LaIr2In7 [I4/mmm] was studied in r2SCAN meta-GGA, where its calculated band-gap energy equals 0.00 eV.
CdAl4Sb4S [R3m] was studied in derived from a search for surface states (r2SCAN) (remark: may differ on a face or cut of like energy), where its surface-to-bulk band gap ratio (semilocal DFT) equals 100 %.